{"compound": "LiNb2O5", "space_group": "Cc", "method": "DFT (r2SCAN)", "maximum magnetic moment on an individual atom [μ_B]": 0.22, "saturation magnetisation μ_0M_s [T]": 0.00, "energy gain of the FM state over the most stable alternative spin configuration [meV per magnetic atom]": -10}